Computed values

r²SCAN+rVV10 predicts that Zn/W co-substituted ZrO2 (monoclinic, P21/c) with cation fractions of 6.25% and 6.25%, respectively (relaxed lattice parameters and positions (zero stress), one Zr28Zn2W2O64 SQS, no configurational averaging) has a mean Born effective charge of Zn of 2.59 e, a mean Born effective charge of Zr of 5.33 e, a mean Born effective charge of W of 6.90 e and a mean Born effective charge of O of -2.63 e.